Computed values

Compound; Case; Functional; Remark; Stable charge across the gap of Si0.5Ge0.5 [e]
a Ge dangling bond (backed by two Si and one Ge) with added H near the interface of SiO2 on relaxed Si0.5Ge0.5(001); 0.6 Å into the Si0.5Ge0.5 from interface 2; DFT-r2SCAN; "one site in one model; shallow levels aren't counted; a lower structure may be missing"; 0.00